Simulation summary

| crystal | space group | system | theory | remark | result |
|---|---|---|---|---|---|
| zinc-blende GaAs | - | (Ga$_{\mathrm{As}}$ + H$_{\mathrm{i}}$) complex, charge -1, atom: Ga with 1 H at 1.67 Å and 4 Ga at 2.35 to 3.00 Å, part of the defect | HSE06 ΔSCF on r2SCAN geometries | such values missed their lab check, which had only other elements; one k-point can split like atoms by about 0.3 eV | change in gallium 2p binding energy from its perfect-crystal value -1.46 eV |
| amorphous In-Ga-Zn oxide (In:Ga:Zn = 1:1:4) | - | O atom (bonded to 1 In and 3 Zn; 3.20 Å from the defect) at an O vacancy (charge 0; the missing O was bonded to 4 Zn; nearest metals Zn at 1.6 Å, Zn at 1.7 Å, Zn at 1.8 Å, Zn at 1.8 Å and Ga at 3.5 Å) | HSE06 on r2SCAN geometries | such values missed their lab check; a learned potential made the glass | ¹⁷O C_Q -2.17 MHz |
| tetragonal TiSrO$_3$ | - | point defect Zn$_{\mathrm{Ti}}$, charge -1, spin 1/2, about C1 symmetry, nucleus: O with 1 Ti at 1.96 Å, 1 Zn at 2.15 Å and 3 Sr at 2.51 to 3.01 Å, with the most spin | HSE | this charge is never the stable one; some of the distortion may be the host's own | ¹⁷O principal hyperfine coupling constant (smallest in magnitude) 43.2 MHz; intermediate-magnitude principal value of the ¹⁷O hyperfine tensor 44.1 MHz; largest-magnitude principal value of the ¹⁷O hyperfine tensor -203 MHz; core spin-polarisation contribution to A$_{iso}$(¹⁷O) 71.4 MHz |
| SiH3(NMe2) adsorbed on AlN(0001), with OH on three in four of the top Al atoms and H2O on the rest | - | 1.00 intact molecules per nm² | HSE06-D3//r2SCAN+rVV10 | not checked against measurements; the slab has an unscreened polarization field; the surface is metastable, as it has a lower form; at best metastable, as a reacted form is lower in r2SCAN+rVV10 | E$_{ad}$ (negative values indicate attraction to the surface) -0.58 eV |
| C | Fd$\bar{3}$m | Si substituting for C at an undissociated 60° dislocation, Burgers vector 1/2⟨110⟩, line along ⟨110⟩, glide plane (111), core structure: glide set, with a 5/7 ring and its core atoms paired along the line, one defect per 10.1 Å of line | HSE06 on r2SCAN geometries | not checked against measurements | equilibrium charge state q at the dislocation core for E$_F$ = E$_{VBM}$ + E$_g$/2 0.00 e; thermodynamically stable defect charge state in bulk, midgap Fermi level 0.00 e; charge transition level ε(0/-1) at the dislocation core, relative to the bulk VBM 3.60 eV |
| bond scission step RhCl3* → RhCl2* + Cl* on the Al/Rh-terminated (110) facet of RhAl at an initial coverage of 11.9 H* per nm² | - | simulation cell of 1.01 nm² in the surface plane | rev-vdW-DF2 | this method missed its lab check on clean surfaces' barriers | coverage-induced shift of the transition-state energy from its clean-surface value, both relative to the gas phase 0.54 eV |
| β-ZrF4(100) | - | ligand transfer F* + HCOOH → HCOO* + HF, which hands HCOO to a top Zr atom (originally bonded to 6 F), 1.54 nm² cell | HSE06-D3(BJ)//r2SCAN+rVV10 | not checked against measurements | initial-state adsorption energy E$_{ads}$ (negative values indicate binding) -1.44 eV; energy of reaction from the isolated reactants to the adsorbed products, without desorption -0.16 eV; energy of reaction from isolated reactants to desorbed products, with the surface in its most stable structure found -0.47 eV |
| Mo((CH$_3$)$_3$CN)2(N(CH$_3$)$_2$)2* → Mo((CH$_3$)$_3$CN)(N(CH$_3$)$_2$)2* + (CH$_3$)$_3$CN* on Mo(321) with 9.0 NH/nm² preadsorbed | - | simulation cell of 1.67 nm² in the surface plane | harmonic transition-state theory on RPBE//rev-vdW-DF2 | the layer rearranges into a higher form than its reference, and a lower one may exist; it may split as it lands; the barrier may be far too high, as the path may not begin at the reactant's lowest pose; the search may have missed a lower arrangement of the layer; DFT didn't follow the whole path; may be too fast, as any rise to the separated fragments isn't counted; the reactant is unbound in this method, so this means little | lg(k$_{fwd}$/s⁻¹) at 200 °C -20.9; lg(k$_{fwd}$/s⁻¹) at 300 °C -15.1; lg(k$_{fwd}$/s⁻¹) at 400 °C -11.0 |
| gas-phase protolysis AlH(CH3CH(CH3)O)(CH3) + H2 → AlH2(CH3CH(CH3)O) + CH4 | - | - | PW6B95-D3(BJ)//ωB97X-D3(BJ) | - | molar reaction enthalpy Δ$_r$H at T = 298 K -11.7 kJ mol⁻¹ |
| Ag3Sn | Pmmn | D0a structure, axes b < c < a, in tension along [001], other stresses relaxed | GGA-PBEsol | the same calculation in r2SCAN missed its lab check; in r2SCAN an instability sets in before the peak | ideal tensile strength (first maximum of the true stress) 5.64 GPa |
| added Na atom in a-W$_{36}$Si$_{14}$N$_{50}$ | - | initial guess: largest voids, structure relaxed, mean across sites | PBEsol on r2SCAN geometries | not checked against measurements; a learned potential made the glass; the glass settled further at some sites | E$_{sol}$ vs. bulk Na -1.00 eV |
| ceria (CeO2) | Fm-3m | Be on Ce's site, in the growth that favours it most, with chemical potentials relative to the elements of -4.85 eV for Be and -8.97 eV for Ce | r2SCAN with HSE06 band edges | not checked against measurements | formation energy at the VBM for charge state -2 8.23 eV; formation energy for E$_F$ in the middle of the band gap 4.60 eV |
| amorphous In-Zn oxide (In:Zn = 1:3) | - | O atom (bonded to 4 Zn at 1.93 to 2.18 Å), defect-free, quenched sample 5 | r2SCAN with semicore states | such values missed their lab check; a learned potential made the glass; the sign means little, as η is near 1 | ¹⁷O C_Q -2.71 MHz |
| amorphous In$_2$O$_3$ (a-In$_2$O$_3$) | - | O atom (bonded to 4 In at 2.11 to 2.41 Å), defect-free quenched configuration #6 | LAK on r2SCAN geometries | such values missed their lab check; a learned potential made the glass | ¹⁷O C_Q 3.60 MHz |
| O vacancy near the amorphous HfO$_2$/amorphous SiO$_2$ interface | - | 0.6 Å into the amorphous HfO2 from interface 2, total charge 0, reaction: the O vacancy + H2 → 2 H on its cations | HISS + transition-state theory with a kT/h prefactor | one path at one site in one model; not checked against measurements | order of magnitude, log10(k/s⁻¹), of the forward rate with zero-point vibrational energy correction at 125 °C 6.0; order of magnitude, log10(k/s⁻¹), of the forward rate with zero-point vibrational energy correction at 400 °C 9.0; log10(k$_{rev}$/s⁻¹) with zero-point energy correction at 125 °C -17.7; log10(k$_{rev}$/s⁻¹) with zero-point energy correction at 400 °C -5.0 |
| alpha-quartz SiO$_2$ | - | (F$_{\mathrm{O}}$ + Mg$_{\mathrm{Si}}$) complex, overall spin moment 0 μB when the defect charge is +1, 1 μB when it is 0 | r²SCAN | it has rearranged away from the named sites; the spin is unsure; one charge would lose its carrier to a band; from an extrapolated curve; such values missed their lab check | Franck–Condon energy E$_{FC}$ in final charge state +1, from the ground-state geometry of initial charge state 0 1.19 eV |